{"formula": "ScRuPtSn", "sg": "I-4m2", "case": "(100) surface, 8.6 Å film", "xc": "HSE06", "calculated VBM–CBM gap [eV]": 0.00}
{"formula": "cubic CuNiTe", "sg": "F-43m", "case": "(110) surface, 10.2 Å thick film", "xc": "HSE06", "calculated VBM–CBM gap [eV]": 0.00}
{"formula": "tetragonal Ga3Ni2Co", "sg": "P4/mmm", "case": "(110) surface, 8.0 Å thick film", "xc": "HSEsol", "calculated VBM–CBM gap [eV]": 0.00}
{"formula": "Ga2SiTe", "sg": "I-42d", "xc": "HSEsol", "calculated VBM–CBM gap [eV]": 1.36}
{"formula": "tetragonal CdPd6Pt", "sg": "P4/mmm", "xc": "r²SCAN-L", "calculated VBM–CBM gap [eV]": 0.00}
{"formula": "monoclinic Mo3S2SeTe3", "sg": "Cm", "xc": "mTASK", "calculated VBM–CBM gap [eV]": 1.08}
{"formula": "monoclinic AuPtCa2", "sg": "P21/m", "case": "(010) surface, 4.4 Å thick film", "xc": "r2SCAN", "calculated VBM–CBM gap [eV]": 0.00}
{"formula": "Mg4GaSn", "sg": "P4/mmm", "case": "(101) surface, 11.4 Å film", "xc": "HSE06", "calculated VBM–CBM gap [eV]": 0.00}
{"formula": "BaSrSi", "sg": "F-43m", "case": "(110) surface, 10.9 Å film", "xc": "HSE06", "calculated VBM–CBM gap [eV]": 0.45}
{"formula": "tetragonal InZrTe", "sg": "I4/mmm", "case": "(100) surface, 8.0 Å thick film", "xc": "HSE06", "calculated VBM–CBM gap [eV]": 0.00}
{"formula": "Ni4Pt5", "case": "(001) thin film, slab thickness ca. 8 Å, Miller indices {210} in the underlying cubic lattice, Ir substitution at the outermost Ni positions", "xc": "HSE06", "calculated VBM–CBM gap [eV]": 0.00}
{"formula": "TaW2Mo", "sg": "P4mm", "case": "(110) surface, 4.5 Å film", "xc": "PBEsol", "calculated VBM–CBM gap [eV]": 0.00}